We ran rev-vdW-DF2//r²SCAN+rVV10 on the ligand transfer F* + SiBr4 → Br* + SiFBr3, which hands Br to a top Al atom (originally bonded to 5 F) on 5-coordinate surface site on α-AlF3(01-12) (1.92 nm² cell) (remark: r2SCAN+rVV10 missed its lab check on barriers; a more strongly bound state lies off this path; the ligand ends on another atom) and found that its effective activation energy E_a,eff (largest uphill climb from any state to a later one, desorption included) is 0.39 eV.
When a Zn atom (bonded to 4 O; 3.47 Å from the defect) at an O vacancy holding one H (charge -1; as H on metal; the missing O was bonded to 2 Ga and 2 Zn; nearest metals Zn at 1.8 Å, Zn at 2.2 Å, Ga at 2.7 Å, Ga at 3.1 Å and Ga at 3.4 Å) in amorphous oxide with a metal composition of In:Ga:Zn = 1:3:6 is calculated with LAK on r²SCAN geometries (remark: such values missed their lab check; a learned potential made the glass; it may ionize in a larger cell; metals trap two of the electrons, and in HSE06 such forms are almost never as stable as charge +1), the ⁶⁷Zn NQCC (C_Q) is -19.5 MHz.
We ran HSE06 on r²SCAN geometries on diamond (Fd-3m) with Ga on 0.781% of the C sites (1.4×10²¹ cm⁻³) (periodic array of neutral dopants, at the undoped r2SCAN lattice, no spin-orbit coupling) (remark: not checked against measurements) and found that its theoretical E_C − E_V of the undoped host is 5.295 eV.
We ran harmonic transition-state theory on r²SCAN+rVV10//rev-vdW-DF2 on WO(C2H5)Cl3* + H* → WOCl3* + C2H6* on W(110) (remark: the same calculation in rev-vdW-DF2 missed its lab check on barriers; a lower path, on which other bonds change too, may exist; the barrier may be far too high, as the path may not begin at the reactant's lowest pose) and found that its log10 of the forward rate constant in s⁻¹ at 200 °C, per site at unit coverages is -2.3, its log10 of the forward rate constant in s⁻¹ at 300 °C, per site at unit coverages is 0.4, its log10 of the forward rate constant in s⁻¹ at 400 °C, per site at unit coverages is 2.3 and its base-10 logarithm of the per-site reverse rate constant in s⁻¹ at 300 °C and unit coverages is 0.4.
When a surface Al atom (bonded to 5 O; 1.5 Å below the adsorbate-free surface's top heavy atom) beside the adsorbed product of the step BCl3 → BCl2* + Cl* on clean α-Al2O3(0001) (coverage 0.73 per nm²) is calculated with r²SCAN+rVV10 (remark: the product may have lower forms), the d_min(Al–O) is 1.79 Å and the largest bonded Al–O distance is 1.89 Å.
We ran HISS on H interstitial in amorphous Sn-Zn-O (Sn:Zn = 2:1) (mean over sites) (remark: a learned potential made the glass; leaves out levels buried in the valence band, so may be too shallow) and found that its filled Kohn-Sham level of H relative to the conduction band minimum, charge -1 is -2.61 eV.
When a single N adatom on bare TiC(100) is calculated with rev-vdW-DF2 (remark: not checked against measurements), the ΔE_ads from the free atom (negative = exothermic) is -5.474 eV.
When the etch step (*Ge)(*Si)Ge(OH)2 + H2O(g) → (*Si)Ge(OH)3 + *GeH (H2O breaking the Ge-Ge back bond; once the site has reacted with 1 H2O) on H/Si0.5Ge0.5(100)-(2×1) at a coverage of one H on each dimer atom (at the Ge that starts bonded to O at 1.79, O at 1.80, Si at 2.40 and Ge at 2.44 Å, whose 2.44 Å bond breaks, 1.22 nm² cell) is calculated with r²SCAN+rVV10 (remark: its k-points omit Γ, so the gap may be too wide; one random arrangement of the alloy), the E_HOMO (slab, before reaction, vs. vacuum) is -5.07 eV and the E_LUMO − E_vac of the slab before reaction is -3.37 eV.
When an O atom (bonded to 1 Ga and 3 Zn; 3.12 Å from the defect) at an O vacancy holding two H (charge 0; as two H on metals; the missing O was bonded to 1 Ga and 3 Zn; nearest metals Ga at 1.8 Å, Zn at 2.1 Å, Zn at 2.2 Å, Zn at 3.1 Å and Zn at 3.2 Å) in a-Ga-Zn-O (cation ratio Ga:Zn = 1:2) is calculated with LAK on r²SCAN geometries (remark: such values missed their lab check; a learned potential made the glass; includes a lasting rearrangement of the glass; the sign means little, as η is near 1), the ¹⁷O C_Q is 1.77 MHz.
When Si–Si bond rupture on H₂O attack in aqueous medium (silicon represented by the cluster SiH(SiH3)2–SiH3) (2 further explicit waters, in pure water, direct path with no adduct) is calculated with DLPNO-CCSD(T)/CBS//B3LYP-D4 plus ωB97M-V/SMD solvation (remark: this method missed its lab check; the change with temperature is unreliable), the log10 k (Eyring, per bond, k in s⁻¹, 80 °C, pure water) is -13.4 and the log10 k (Eyring, per bond, k in s⁻¹, 160 °C, pure water) is -10.0.
When the reaction Ga(DME)* + 3 F* → Ga vacancy + GaF3(DME)(g) (DME = 1,2-dimethoxyethane) at a top Ga atom (originally bonded to 5 F) on (01-12) GaF3 at the fivefold site (2.01 nm² cell) is calculated with HSE06-D3(BJ)//r²SCAN+rVV10 (remark: not checked against measurements), the energy to desorb the etch product is 4.54 eV.
When the band of the Si-H stretch of SiH bonded to B, C and two Si (one mode per cell) at the reacting site after the step BH3(g) → BH2* + H* (at the two atoms of one dimer (bare Si and bare C)) on clean, 2×1-reconstructed (001) face of silicon (2.4 nm² cell) is calculated with rev-vdW-DF2 (remark: the product may have lower forms), the avg. bond length (stretching bonds) is 1.518 Å.
We ran optB88-vdW//rev-vdW-DF2 on Ni(dmap)2 adsorbed on Ni/Si-terminated NiSi(111) precovered with 13.0 Si per nm² (1.54 nm² cell, dmap: 1-dimethylamino-2-propoxide) (remark: the same calculation in rev-vdW-DF2 missed its lab check on clean surfaces; the search may have missed a lower arrangement of the layer) and found that its chemisorption or physisorption energy (negative if bound) is -1.99 eV.
We ran HSE06 at r²SCAN's lattice on Ag incorporated on the Cd sublattice paired with P incorporated on the Te sublattice in zinc-blende CdTe (space group No. 216) (charge +2, Cs symmetry, local vibrational mode: the 2nd highest of 4) (remark: the structure may be metastable in r2SCAN) and found that its harmonic mode frequency ω (64-site supercell, Brillouin zone sampled at one point) is 287 cm⁻¹.
When N substituting for O near the a-Al2O3/a-InGa3Zn2O8 interface (0.7 Å into the amorphous Al2O3 from interface 1, at a site bonded to 3 Al) is calculated with HSE06 hybrid DFT (remark: one site in one model; includes a wider rearrangement of the stack; not converged with the cell's size; an unsure charge correction; this method missed its lab check; includes rebonding), the offset ΔQ of the potential energy minima in the configuration coordinate diagram, +4/+1 is 27.6 amu^½ Å.
When a neutral Cd atom on Ga's site in clean GaAs(001)-c(4×4)β (1.28 nm² cell) is calculated with RPBE//r²SCAN+rVV10 (remark: r2SCAN+rVV10 missed its lab check; may include the trapping of the dopant's carrier), the energy change on moving the solute from the ninth to the third atomic layer (negative if favourable) is -0.21 eV, the fifth-layer segregation energy relative to the ninth atomic layer (negative if favorable) is 0.04 eV and the ΔE(9→7) for segregation between atomic layers (negative if favourable) is -0.05 eV.